First-principles data

## ZnN₆ in C2, no. 5, biaxially strained by -1% in the (001) plane
PBEsol results
remark: doubtful
electron effective mass m*: 1.28 m_e

## Ba₂CdAs₂ in Ibam, no. 72
GLLB-SC results
electron effective mass m*: 0.55 m_e

## LiNbRhTl in F-43m
LDA results
electron effective mass m*: 0.34 m_e

## 2H-InAgO2 in P63/mmc
PBEsol+D3(BJ) results
remark: doubtful: the gap is so narrow that the bands may be inverted
electron effective mass m*: 0.30 m_e

## Zn₂Ga₂N₂SO in Pm, no. 6
r2SCAN results
electron effective mass m*: 0.16 m_e

## C₄H₆N₄O₃S₂ in P1̄, no. 2, P = 2 GPa
r²SCAN+D3(BJ) results
remark: doubtful: the cell isn't fully relaxed
electron effective mass m*: 2.63 m_e

## cubic Si₃N₄, uniaxially strained by +1.6% along [110]
PBEsol results
electron effective mass m*: 0.38 m_e
experiment: Si3N4 (amorphous): electron mass 0.5 m_e (film, approximate value)

## Si₂H₇NS in Cc, no. 9, biaxially strained by +0.75% in the (001) plane
HSE06 results
electron effective mass m*: 0.60 m_e

## Cd₂PbS₃ in P3̄m1, no. 164, lattice parameters set to Mg₂PbS₃ values
r2SCAN results
electron effective mass m*: 0.23 m_e

## Zn₂SeTe in Cm, no. 8
PBEsol results
electron effective mass m*: 0.09 m_e

## C₁₂H₁₆CdN₂S₈ in C2/m, no. 12
r²SCAN+D3(BJ)-ATM results
remark: doubtful
electron effective mass m*: 1.78 m_e

## dimorphite (As₄S₃) in Pnma, no. 62
r²SCAN+D3(BJ) results
electron effective mass m*: 1.00 m_e

## HfZrO₄ in P4̄m2, no. 115, biaxially strained by +1.2% in the (001) plane
AM05 results
electron effective mass m*: 0.79 m_e

## Ba₂PbSi₂O₇ in I4/mmm, no. 139, P = 10 GPa
PBEsol results
electron effective mass m*: 1.18 m_e

## hexagonal ZnTiO₃, uniaxially strained by -1% along [0001]
PBEsol results
remark: doubtful
electron effective mass m*: 3.19 m_e

## WSSe in P3m1, no. 156, under biaxial strain of +1.5% in the (0001) plane, other dimensions fixed
GFN1-xTB (tight binding) results
remark: doubtful: it relaxed to a cell whose proportions differ from the given one's by over 8%
electron effective mass m*: 0.55 m_e

## C14H4Se12 in P-1
r²SCAN+D3(BJ)-ATM results
electron effective mass m*: 2.28 m_e

## Rb₂TeCl₄Br₂ in I4/mmm, no. 139
vdW-DF3-opt1 results
electron effective mass m*: 0.44 m_e

## NaSbTe₂ in Amm2, no. 38, P1 chemical order, 50% hetero-pairs
r2SCAN results
electron effective mass m*: 0.16 m_e

## PbMgSSe in R3̄m, no. 166
r2SCAN results
electron effective mass m*: 0.36 m_e

## Bi4Sn3O12 in I4/mmm
rev-vdW-DF2 results
remark: doubtful: two programs disagree under rev-vdW-DF2
electron effective mass m*: 0.35 m_e

## CuCrS2 in P63/mmc
r2SCAN results
electron effective mass m*: 0.48 m_e

## Li2CdTe2 in P21/m
LDA results
electron effective mass m*: 0.30 m_e

## TlH₂N in P2₁/m, no. 11, biaxially strained by +1.5% in the (001) plane
r²SCAN+rVV10 results
remark: doubtful: a label or description may not fit the structure that was computed
electron effective mass m*: 0.34 m_e